Simulation summary

| Formula | Symmetry | System | Theory | Remark | Result |
|---|---|---|---|---|---|
| GaN | P6_3mc, No. 186 | Y_Ga at an a-type edge threading dislocation, Burgers vector 1/3⟨11-20⟩, line along [0001], glide plane (1-100), core structure: 5/7 ring, one defect per 10.4 Å of line | HSE06 on r2SCAN geometries | not checked against measurements | most stable charge state (at the core, Fermi level 51% of the way up the gap) 0.00 e; most stable charge state (in the bulk, Fermi level 51% of the way up the gap) 0.00 e; transition level above the bulk valence band (0/-1, at the core) 2.34 eV; transition level above the bulk valence band (-1/-2, at the core) 2.71 eV |
| m-HfO2 | - | nearest-neighbor Cu(i)–La(Hf) pair, charge +1, spin 1/2, about C1 symmetry, nucleus: O with 1 Cu at 1.91 Å and 3 Hf at 2.13 to 2.20 Å, 1.91 Å from the atom with the most spin | DD-PBE0 on HSE06 geometries | - | isotropic ¹⁷O hyperfine coupling a -32.9 MHz; axial ¹⁷O hyperfine coupling b (A∥ = a + 2b) -17.8 MHz; quadrupole coupling eQVzz/h of ¹⁷O -3.24 MHz; net spin on the atom (in its Voronoi cell) 0.098 electrons |
| Mo | Im-3m | ordered alloy with Ru on 1 of 16 Mo sites, neutral Mo15Ru cell of symmetry Pm-3m, in tension along [100], other stresses relaxed | DFT-PBEsol | - | true tensile stress (at 1% tensile strain) 3.71 GPa; true tensile stress (at 2.5% tensile strain) 8.87 GPa; true tensile stress (at 5% tensile strain) 16.4 GPa; true tensile stress (at 7.5% tensile strain) 21.8 GPa; true tensile stress (at 10% tensile strain) 25.3 GPa; true tensile stress (at 11.2% tensile strain) 26.0 GPa |
| reaction Ir(EtCp)(chd)* → Ir(cyclo[CH2CHCHCHCHCH])(EtCp)* + H* on Ir(111) precovered with 5.0 O per nm² | - | 1.61 nm² cell, chd: 1,3-cyclohexadiene | harmonic transition-state theory on rev-vdW-DF2 | this method missed its lab check on clean surfaces' barriers; an adsorbed state may be short-lived; may be too fast, as any rise to the separated fragments isn't counted | log10 of the forward rate constant in s⁻¹ (200 °C) 8.4; log10 of the forward rate constant in s⁻¹ (300 °C) 9.2; log10 of the forward rate constant in s⁻¹ (400 °C) 9.7 |
| zinc blende AlN with C on 2.08% of the anion sites and O on 2.08% of the anion sites | - | relaxed lattice, Al48CN46O simulation cell | DFT-r2SCAN | not checked against measurements | energy relative to the wurtzite phase 50.4 meV per formula unit |
| wurtzite AlN | P63mc | Ga on Al's site next to a vacancy of Al, charge -2, spin 1/2, about Cs symmetry | PBEsol on HSE06 geometries | - | net spin on all the Al atoms 0.02 electrons; net spin on all the Ga atoms 0.00 electrons; net spin on all the N atoms 0.98 electrons |
| a-SiBCN (8 at.% H, Si28B24N54C8H10 supercell) | - | one Xe atom, transition state with closest guest–host pair Xe···H at 2.35 Å, in one cell's bottleneck centred 1.73 Å from the nearest atom of the glass without the guest | r2SCAN+rVV10 | the glass is a bond-switching model; bonds of the glass change; what the saddle joins is unconfirmed; a structure isn't fully relaxed; the barrier is only a lower bound for its path; one of the path's saddles is unconfirmed, so the barrier may be too low | harmonic wavenumber of the guest with the glass held still (highest mode) 140 cm-1; harmonic wavenumber of the guest with the glass held still (2nd highest mode) 110 cm-1 |
| gas-phase TS for protolytic formation of Ti(CH3O)2Cl2 from Ti(CH3O)Cl3 and CH3OH with release of HCl | - | along the singlet reaction coordinate | ωB97X-D3(BJ) | - | magnitude of the imaginary frequency 696 cm-1; total Hirshfeld charge on the first reactant's atoms -0.07 e |
| rutile SnO2 | - | nearest-neighbor V(Sn)–Nb(Sn) pair, charge -2, spin 1/2, about C1 symmetry, nucleus: Sn with 6 O at 1.94 to 2.10 Å, 4.73 Å from the atom with the most spin | PBEsol on HSE06 geometries | the isotropic part lacks core polarization | isotropic ¹¹⁹Sn hyperfine coupling a 38.1 MHz; axial ¹¹⁹Sn hyperfine coupling b (A∥ = a + 2b) -3.09 MHz |
| Zn2SnO4 (P4122) with 25% Sb substitution for Sn (3.1×10²¹ cm⁻³) | - | periodic neutral impurities, r2SCAN lattice of the undoped host, spin-orbit coupling neglected | TASK on r2SCAN geometries | not checked against measurements | Fermi level above the conduction band edge (undoped host with as many electrons in jellium) 1.843 eV |
| gas-phase oxidative addition of H2O to the rhodium complex Rh(hfac)(CO)2, yielding RhH(hfac)(OH)(CO)2 | - | hfac: hexafluoroacetylacetonate | transition-state theory with Eckart tunneling on ωB97M-V//ωB97X-D3(BJ) | this method missed its lab check on rates; may be far slower at low pressure | log10 of the reaction probability per collision (100 °C, high-pressure limit) -28.7; log10 of the reaction probability per collision (200 °C, high-pressure limit) -23.5; log10 of the reaction probability per collision (300 °C, high-pressure limit) -20.0; log10 of the reaction probability per collision (400 °C, high-pressure limit) -17.6 |
| normal spinel MgAl2O4 | - | Zn(Al) defect, Δμi = 0 for all elements, relative to the elemental phases | rev-vdW-DF2 with HSE06 band edges | not checked against measurements | formation energy with Fermi level in mid gap 4.78 eV; most stable charge with Fermi level in mid gap -1 e |
| NbN | Fm-3m | in shear on (110) along [001], other stresses relaxed | RPBE | in r2SCAN the structure is unstable, or nearly so, even before it's strained | true shear stress (at 38.5% shear strain) 37.9 GPa; true shear stress (at 42% shear strain) 45.2 GPa; true shear stress (at 45.5% shear strain) 52.4 GPa; true shear stress (at 46.1% shear strain) 53.6 GPa; true shear stress (at 46.6% shear strain) 53.0 GPa; true shear stress (at 47.8% shear strain) 52.9 GPa |
| unsupported (110) nanosheet of 10 cation layers taken from cubic rock-salt ZnO (Fm-3m) | - | (2×2) cell, 3 H2O(ads)/51 Å² on each side | one-shot HSE06 on r2SCAN+rVV10 orbitals and geometries | the same calculation in r2SCAN+rVV10 missed its lab check | surface energy (mean of both faces, relative to the crystal and free H2O at 0 K) -0.01 J/m2; energy change from the bare film (per H2O taken up, negative if favorable) -1.754 eV |
| gaseous SiOCl(OH) | - | name: chloro(hydroxo)oxosilicon | G0W0@ωB97X-D3(BJ)//ωB97X-D3(BJ) | - | binding energy of occupied level 1 (counted from the highest, with levels of like energy grouped) 11.4 eV; binding energy of occupied level 2 (counted from the highest, with levels of like energy grouped) 11.7 eV; binding energy of occupied level 3 (counted from the highest, with levels of like energy grouped) 12.9 eV; binding energy of occupied level 4 (counted from the highest, with levels of like energy grouped) 13.5 eV; binding energy of occupied level 5 (counted from the highest, with levels of like energy grouped) 14.9 eV; binding energy of occupied level 6 (counted from the highest, with levels of like energy grouped) 15.7 eV |
| monoclinic ZrO2 | P2_1/c, No. 14 | nearest-neighbor Ta(Zr)–Sr(Zr) pair, charge -1, atom: O with 1 Ta at 1.95 Å, 1 Zr at 2.00 Å and 1 Sr at 2.29 Å, 2.0 Å from the defect | PBEsol ΔSCF on r2SCAN geometries | such values missed their lab check | core-level O 1s binding-energy shift (relative to the same site in the perfect crystal) -0.17 eV; core-level O 1s binding-energy shift (relative to the mean over O's sites in the perfect crystal) -0.39 eV |